DFT results

SCAN predicts that C54 TiGe<sub>2</sub> (remark: doubtful: it includes the strain energy of another functional's geometry) has a formation energy from the elements of -0.48 eV per atom.

DFT (PBE) gives Ag1 Cr1 Se2 [R-3m, rhombohedral] a formation energy from the elements of -0.30 eV per atom.

RPBE predicts that Ca1 Cd4 Sb4 Ti1 [P2/m, monoclinic] has a formation energy from the elements of -0.19 eV per atom.

DFT (PBEsol) gives Co1 La2 O4 [Cmce, orthorhombic] (initial space group Cmce) a formation energy from the elements of -2.73 eV per atom.

DFT (PBE) predicts that Ga3 N2 P1 [P3m1, trigonal] has a formation energy from the elements of -0.18 eV per atom.

r2SCAN meta-GGA predicts that Ge1 Ni4 Si1 [P-6m2, hexagonal] (remark: doubtful: it includes the strain energy of another functional's geometry) has a formation energy from the elements of -0.36 eV per atom.

SevenNet-0 (machine-learned potential) predicts that Ba1 Hf1 O6 Pb1 Sr1 [Pmm2, orthorhombic] has a formation energy from the elements of -2.55 eV per atom.

r2SCAN+D3(BJ) predicts that Al2NP [Ima2] has a formation energy from the elements of -0.85 eV per atom.

SevenNet-0+D3(BJ) (machine-learned potential) predicts that Ge1 O4 Pb1 [Cmmm, orthorhombic] has a formation energy from the elements of -1.25 eV per atom.

DFT (PBEsol) predicts that Cd4 S1 Se3 [Pm, monoclinic] has a formation energy from the elements of -0.57 eV per atom.

DFT-LDA predicts that a two-dimensional (2D) nanosheet of Mo1 S4 Sn1 (remark: doubtful: it includes the strain energy of another functional's geometry) has a formation energy from the elements of -0.49 eV per atom.

DFT (PBEsol) predicts that Sc2AlN3 [P-3m1] has a formation energy from the elements of -1.77 eV per atom.

r2SCAN meta-GGA predicts that As3 In4 P1 [R3m, rhombohedral] has a formation energy from the elements of -0.38 eV per atom.

DFT (PBE) predicts that Hg1 Te2 Zn1 [R3m, rhombohedral] has a formation energy from the elements of -0.29 eV per atom.

SevenNet-0 (machine-learned potential) gives Au3Cu3In2Sn [P3m1] (remark: doubtful: it relaxed to a cell whose proportions differ from the given one's by over 8%) a formation energy from the elements of -0.01 eV per atom.

DFT (PBEsol) gives Lu1 O3 Y1 [I4/mcm, tetragonal] a formation energy from the elements of -3.41 eV per atom.